Computed values

low quartz (SiO2), substitutional carbon impurity at the silicon site (C_Si), in the q = 0 charge state | r²SCAN (remark: such values missed their lab check) | initial-state O 1s binding-energy shift from the perfect crystal (mean over 4 atoms 1.4 Å from the defect's centre): 0.52 eV | initial-state O 1s binding-energy shift from the perfect crystal (mean over 2 atoms 3.4 Å from the defect's centre, the lower in value of 2 sorts there): 0.07 eV | initial-state O 1s binding-energy shift from the perfect crystal (one atom 3.4 Å from the defect's centre, the higher in value of 2 sorts there): 0.10 eV | initial-state O 1s binding-energy shift from the perfect crystal (one atom 3.5 Å from the defect's centre): 0.01 eV | initial-state O 1s binding-energy shift from the perfect crystal (mean over 2 atoms 3.7 Å from the defect's centre, the lower in value of 2 sorts there): -0.10 eV | initial-state O 1s binding-energy shift from the perfect crystal (one atom 3.7 Å from the defect's centre, the higher in value of 2 sorts there): 0.02 eV